DFT results

Sr2Si2S3O3 (Fmmm, no. 69) by GGA-PBEsol (remark: doubtful: the cell and its end members may not have kept one structure) -> formation energy referenced to the Pm-3m phases of SrSiO3 and SrSiS3 249.5 meV per atom